First-principles data

hybrid DFT (HSE06) run on rhombohedral ZnPb₄Se₅ (space group R3̄m) finished: theoretical band-gap energy = 0.6 eV